Within r²SCAN+rVV10, MeOH adsorbed on α-quartz SiO2(0001) with 9.7 geminal silanols per nm² (coverage 0.70 × 10¹⁴ cm⁻², molecular state) is found to have a shortest hydrogen bond (O-H···O, from the surface's H to the acceptor) of 1.55 Å, a largest change in O-H bond length on adsorption of 0.017 Å, a largest change in C-O bond length on adsorption of 0.008 Å and a largest change in C-H bond length on adsorption of -0.004 Å.